Calculated properties

Crystal	Space group	Method	E_f [eV/atom]
VTeF	Cmc21	r2SCAN+rVV10	-1.76